First-principles data

zinc-blende ZnTe, point defect Si<sub>Te</sub>; DD-RSH-CAM; r<sub>min</sub>(Si–Zn), charge state q = +1 2.42 Å; off-center displacement of Si (charge state +1) 0.20 Å